Simulation summary

Task: estimate the r2SCAN result for CoNiBe2 [Fm-3m, #225].
Answer: volumetric mass density 6.60 g/cm^3, decomposition energy (negative if stable) -4 meV/atom, cohesive energy of the solid 4.58 eV atom⁻¹ and total DOS at the Fermi energy 0.33 per eV per atom